* tetragonal Au₂MgCa (P4/mmm, No. 123): DFT-r2SCAN calculated band-gap energy 0.00 eV
* Mg5Se2Te3 (R3m): DFT-PBEsol elastic modulus C13 27.49 GPa, elastic modulus C33 65.56 GPa, elastic modulus C44 10.47 GPa, ν_H 0.356, longitudinal wave velocity of the polycrystalline aggregate 3.945 km/s, transverse acoustic velocity v_T in polycrystalline form 1.863 km/s
* tetragonal Pt₂TiScCa (I4̄m2, No. 119): rVV10 (remark: doubtful: it includes the strain energy of another functional's geometry) formation energy from the elements -0.87 eV/atom
* hexagonal sodium carbide (NaC) (P6̄2m, No. 189): DFT-PBEsol lowest zone-center optical phonon frequency (negative if imaginary) 110.4 cm⁻¹, orientationally averaged electronic relative permittivity ε_r,∞ 2.878, orientationally averaged refractive index in the long-wavelength limit 1.696, extraordinary minus ordinary refractive index 0.140
* cubic Hf₄GeC₃ (Pm3̄m, No. 221): DFT-r2SCAN formation energy from the elements -0.66 eV/atom
* rhombohedral InTi₂N (R3m, No. 160), using the Hf₂InN cell parameters: DFT-HSE06 (remark: without LO-TO splitting) highest phonon wavenumber at q = 0 (without LO–TO splitting) 488 cm⁻¹
* tetragonal Al₇PSb₆ (I4̄m2, No. 119): PET-OMAD-S (machine-learned potential) (remark: without LO-TO splitting) highest phonon wavenumber at q = 0 (without LO–TO splitting) 374 cm⁻¹
* Heusler AlCo₂Nb: PET-OMat-S (machine-learned potential) lowest zone-center optical phonon frequency (negative if imaginary) 205.1 cm⁻¹
* chalcopyrite CuGaTe2 (I-42d), +3% uniaxial strain along [100], other dimensions held: DFT-HSE06 calculated E_g (direct) 1.181 eV, elastic strain energy 5.596 meV atom⁻¹, stress along the uniaxial loading direction (positive for tension) 2.128 GPa [measured: unstrained CuGaTe2 (chalcopyrite, I-42d): band gap 1.24 eV (direct)]
* rhombohedral Y₂SSe₂ (R3̄m, No. 166), using the Bi₂SSe₂ cell parameters: PET-OMAD-S+D3(BJ) (machine-learned potential) (remark: without LO-TO splitting) highest phonon wavenumber at q = 0 (without LO–TO splitting) 275 cm⁻¹
* cubic Pd₂HfMg (Fm3̄m, No. 225): WC DOS within ~0.2 eV of E_F 0.587 states/eV per atom, avg. Fermi velocity v_F 5.948 10⁵ m/s
* Sc2Se (P4/nmm): DFT (LDA) (remark: doubtful: it includes the strain energy of another functional's geometry) formation energy from the elements -1.10 eV/atom
* orthorhombic WTiV₂S₈ (Pmm2, No. 25): HSE06+D3(BJ) atomic volume 16.7 Å^3/atom
* rhombohedral strontium zinc oxide (SrZnO₂) (R3̄m, No. 166), under an applied pressure of 6 GPa: PET-OMAD-S (machine-learned potential) (remark: without LO-TO splitting) highest phonon wavenumber at q = 0 (without LO–TO splitting) 798 cm⁻¹
* tetragonal ordered Mg₀.₆Zn₀.₄Te (I4̄m2, No. 119), under uniaxial strain of +2.25% in the [001] direction: DFT-r2SCAN (remark: without LO-TO splitting) highest phonon wavenumber at q = 0 (without LO–TO splitting) 300 cm⁻¹
* CrB (Cmcm), +2.25% shear strain between [001] and [010]: DFT-r2SCAN lowest zone-center optical phonon frequency (negative if imaginary) 287.1 cm⁻¹
* GePbCSn (Cc), at 5 GPa: DFT-r2SCAN (remark: without LO-TO splitting) highest phonon wavenumber at q = 0 (without LO–TO splitting) 592 cm⁻¹
* Na2GeCl4 (Cmmm): DFT-r2SCAN atomic volume 25.2 Å^3/atom
* rhombohedral VN₂S₆ (R3, No. 146), +2.25% (0001) biaxial strain: HISS DOS within ~0.2 eV of E_F 0.309 states/eV per atom
* epsilon-tantalum nitride (P6̄2m, No. 189): SG4 (remark: without LO-TO splitting) highest phonon wavenumber at q = 0 (without LO–TO splitting) 707 cm⁻¹
* triclinic BiHgCsBr₃Cl₃ (P1, No. 1): MACE-MPA-0 (machine-learned potential) lowest zone-center optical phonon frequency (negative if imaginary) 20.37 cm⁻¹
* triclinic H₂InCl₅ (P1, No. 1): DFT (LDA) (remark: without LO-TO splitting) highest phonon wavenumber at q = 0 (without LO–TO splitting) 2248 cm⁻¹
* tetragonal Al₄NP₂Sb (P4̄m2, No. 115): DFT-HSE06 calculated band-gap energy 0.80 eV
* orthorhombic ZrAl₄SiO₁₀ (Amm2, No. 38): rigid-ion Morse (force field) Hill-averaged shear modulus G_H 67.00 GPa, E_Hill 181.7 GPa, maximum phonon frequency at Γ (simulation cell) 1062 cm⁻¹, ν_H 0.356, longitudinal wave velocity of the polycrystalline aggregate 8.739 km/s, transverse acoustic velocity v_T in polycrystalline form 4.132 km/s